At the r²SCAN on r²SCAN+rVV10 geometries level, a Mo atom (in ClMoO2; bonded to 2 O and Cl, and to 2 Cu of the surface) of the adsorbed product of the step MoO2Cl2 → MoO2Cl* + Cl* on bare Cu(110) (coverage 0.93 per nm²) (remark: not fully relaxed in its magnetic state; the product may have lower forms) shows an initial-state Bader charge of Mo (no core hole) of 1.68 e, a Q_Bader of Mo (final state, incl. core-hole charge) of 1.28 e and a change in adsorbate Bader electron population from the ground state to the core-hole state (overestimates electron transfer) of 1.16.

At the r²SCAN on r²SCAN+rVV10 geometries level, a surface Mo atom (bonded to 10 Mo, and to Cl of the adsorbate; level with the adsorbate-free surface's top heavy atom; one of 6 alike) beside reacted WOCl4 (split into Cl3OW (on Mo) and Cl (on Mo)) on adsorbate-free Mo(110) (adsorbate coverage of 0.89 per nm²) (remark: other products may be lower) shows an initial-state Bader charge of Mo (no core hole) of 0.13 e, a Q_Bader of Mo (final state, incl. core-hole charge) of -0.30 e and a difference between the highest and lowest initial-state Mo 3d5/2 shifts of like atoms of 0.07 eV.

According to r²SCAN, interstitial Mo (Moᵢ) diffusion in iridium(IV) oxide (IrO₂) [P4₂/mnm] has a Q_B(Mo, TS) from Bader charge analysis of 1.88 e, a magnetic moment of Mo at the transition state of 0.84 μ_B, a transition-state relaxation volume of 15.8 Å^3, a shortest Mo–O separation in the transition-state geometry of 1.99 Å and a shortest Mo–Ir separation in the transition-state geometry of 2.51 Å.

At the r²SCAN level, a Mo atom (bonded to 1 O at 2.23 Å and 10 Mo at 2.65 to 3.26 Å; 3.1 Å from the defect's centre; in the electrode's outer plane) at H on O's site (1.8 Å into the monoclinic HfO2(010) from the electrode's outer plane) in a stack of monoclinic HfO2(010) between Mo(110) electrodes (remark: one small model of the interface; atoms move off their sites) shows a ground-state atoms-in-molecules (AIM) charge on Mo of 0.04 e.

According to r²SCAN on r²SCAN+rVV10 geometries, a Mo atom (in Cl3MoO; bonded to O and 3 Cl, and to O of the surface) of reacted MoOCl4 (split into Cl3MoO (on Ir and O) and Cl (on Ir)) on Ir(111)-(2×2)-O (θ = 1/4, fcc sites) (adsorbate coverage of 0.98 per nm²) (remark: other products may be lower) has an initial-state Bader charge of Mo (no core hole) of 2.33 e, a Q_Bader of Mo (final state, incl. core-hole charge) of 1.87 e and a change in adsorbate Bader electron population from the ground state to the core-hole state (overestimates electron transfer) of 1.21.